DFT results

clean (0001) face of α-Al2O3, recoil ejection of Al from the surface, single trajectory, 24.06 eV given to the Al on top of the slab (3 Al-O bonds to the surface), directed 50° off the outward normal along a random unobstructed azimuth, 1.37 nm² lateral cell, 0 K by r2SCAN molecular dynamics -> PE gain (t = 6.42 fs) 4.16 eV, PE gain (t = 11.98 fs) 6.08 eV, PE gain (t = 18.84 fs) 9.44 eV, PE gain (t = 26.41 fs) 11.31 eV, PE gain (t = 35.58 fs) 12.98 eV, PE gain (t = 45.47 fs) 14.03 eV
CHOH adsorbed on Ru(0001) precovered with 1.3 cod per nm², 1.59 nm² cell, cod: 1,5-cyclooctadiene by rev-vdW-DF2 (remark: this method missed its lab check on clean surfaces; an adsorbed state may be short-lived) -> ΔE_form with CH4, H2O and H2 gases as the energy reference 1.32 eV
monoclinic ZrO2 in P21/c, Ni on Zr's site, charge +2, spin 1, about C1 symmetry, nucleus: Zr with 7 O at 2.03 to 2.38 Å, 2.38 Å from the atom with the most spin by PBEsol on HSE06 geometries (remark: not checked against measurements; a lower, rearranged state exists) -> e²qQ/h (⁹¹Zr) -49.3 MHz
indium zinc oxide (amorphous, 2 In per 1 Zn), In atom (with a share of the trapped electrons; neighbours O at 2.15, 2.15, 2.19 and 2.59 Å; nearest metal In at 2.78 Å; 3.63 Å from the defect) at interstitial H (charge -1; as a hydroxyl; nearest metals Zn at 2.4 Å, In at 2.5 Å, Zn at 2.8 Å, Zn at 2.8 Å and Zn at 2.9 Å) by HSE06 on r2SCAN geometries (remark: such values missed their lab check, which had only other elements; a learned potential made the glass; it may ionize in a larger cell; metals trap two of the electrons, and in HSE06 such forms are almost never as stable as charge +1; includes a lasting rearrangement of the glass) -> quadrupole coupling constant C_Q of ¹¹⁵In -410 MHz, quadrupolar asymmetry 0.55
InF3(01-12) slab, reaction In(CF3COO)* + 2 F* → In vacancy + InF2(CF3COO)(g) at a top In atom (originally bonded to 6 F), 1.17 nm^2 surface supercell by rev-vdW-DF2//r2SCAN+rVV10 (remark: not checked against measurements) -> energy change on desorption of the etch product 4.44 eV
*BHF2 → *BHF + *F over Pt(111) by RPBE//rev-vdW-DF2 (remark: not checked against measurements) -> surface reaction energy ΔE, each adsorbate in its own cell 1.61 eV
SiH3 adsorbed on Ir(111) precovered with 1.9 hfac per nm², 1.61 nm² cell, hfac: hexafluoroacetylacetonate by rev-vdW-DF2 (remark: a bond is so stretched that an adsorbate may be little more than its pieces; an adsorbed state may be short-lived) -> shortest Si–Ir bond length between adsorbate and surface 2.34 Å, shortest H–Ir bond length between adsorbate and surface 1.62 Å, intra-adsorbate Si–H bond length 1.50 Å
Ti(CH3CH(CH3)O)4* -> Ti(CH3CH(CH3)O)3* + CH3CH(CH3)O* on Si-terminated C54-TiSi2(111) with 13.2×10¹⁴ H cm⁻² preadsorbed, cell cross-section 1.82 nm^2 by harmonic transition-state theory on RPBE//rev-vdW-DF2 (remark: the surface itself rearranges; the layer has a lower arrangement that the search missed; the saddle has no imaginary mode on a rigid slab; the search may have missed a lower arrangement of the layer; may include a further rebuilding of the surface; may be too fast, as any rise to the separated fragments isn't counted; the reactant is unbound in this method, so this means little) -> log10 of the forward rate constant in s⁻¹ at 200 °C -0.1, log10 of the forward rate constant in s⁻¹ at 300 °C 2.3, log10 of the forward rate constant in s⁻¹ at 400 °C 3.9
formation of SiH2Cl* and H* from SiH3Cl* on the Ni/Si-terminated NiSi(111) slab with Cl preadsorbed at an areal density of 6.9 nm⁻², cell cross-section 1.16 nm^2 by rev-vdW-DF2 (remark: this method missed its lab check on clean surfaces' barriers; the clean surface's value is doubtful; it binds differently on the clean surface) -> ΔE_a,app (covered − clean), with gas-phase reference states 0.44 eV
reaction Rh(acac)(cod)* → Rh(acac)* + cod* on Rh(111) precovered with 7.6 O per nm², 1.57 nm² cell, acac: acetylacetonate, cod: 1,5-cyclooctadiene by r2SCAN+rVV10//rev-vdW-DF2 (remark: the same calculation in rev-vdW-DF2 missed its lab check on clean surfaces' barriers; the layer has a lower arrangement that the search missed; the layer rearranges into a higher form than its reference, and a lower one may exist; the search may have missed a lower arrangement of the layer; the clean surface's value is doubtful; only an estimate, as no saddle converged; the slab's lower magnetic state isn't used) -> ΔE_a,app (covered − clean), with gas-phase reference states 1.08 eV
C in Fd-3m, Se on C's site, charge +1, spin 1/2, about Cs symmetry, nucleus: C with 4 C at 1.54 to 1.57 Å, 2.95 Å from the atom with the most spin, mean of 2 alike by PBEsol on HSE06 geometries -> carbon-13 contact hyperfine coupling 42.5 MHz, axial component b of the carbon-13 hyperfine tensor (A∥ = a + 2b) 0.93 MHz, integrated spin magnetization in the atom's Voronoi volume 0.013 electrons
aqueous oxidation of the Ge-Ge bond of GeH3-GeH3 (a cluster model of germanium) by H2SO5, 3 extra waters included explicitly, relative to the preassociated etchant at 1 M, single-step oxidation path by PBE0-D3(BJ)/SMD//B3LYP-D4 (remark: this method missed its lab check; the change with temperature is unreliable; B3LYP-D4 and ωB97M-V disagree, so the saddle may be misplaced; ωB97M-V's barriers for Ge and SiGe are far above those from measured etch rates) -> log10(k_Eyring/s⁻¹) per bond at 80 °C with 1 mol/L pre-associated etchant -6.6, log10(k_Eyring/s⁻¹) per bond at 130 °C with 1 mol/L pre-associated etchant -5.2